{"formula": "hexagonal LaCo₃NiZn", "sg": "P6̄m2, No. 187", "xc": "GGA-PBE", "remark": "doubtful: it includes the strain energy of another functional's geometry", "ΔH_mix relative to LaNi₄Zn (P6̄m2) and LaCo₄Zn (P6̄m2) [meV atom⁻¹]": 15.10}
{"formula": "hexagonal La₂CoNi₇Zn₂", "sg": "P6̄m2, No. 187", "xc": "optB88-vdW", "remark": "doubtful: it includes the strain energy of another functional's geometry", "ΔH_mix relative to LaNi₄Zn (P6̄m2) and LaCo₄Zn (P6̄m2) [meV atom⁻¹]": 12.28}